RuCoSi2 [P4/mmm] | DFT (PBEsol) | energy of formation -0.6 eV per atom
CaInAs [P3m1] | DFT (PBE) | energy of formation -0.7 eV per atom
Zr3GeO8 [Cm] | DFT (PBE) (remark: doubtful: it includes the strain energy of another functional's geometry) | energy of formation -2.9 eV per atom
Ge3Hf3N8 [P-6] | DFT (r2SCAN) (remark: doubtful: it includes the strain energy of another functional's geometry) | energy of formation -0.8 eV per atom